Ba3MgSe4 (Pm-3m) by vdW-DF3-opt1 (remark: doubtful: the cell and its end members may not have kept one structure) => mixing energy relative to MgSe and BaSe in the Fm-3m structure 183.1 meV/atom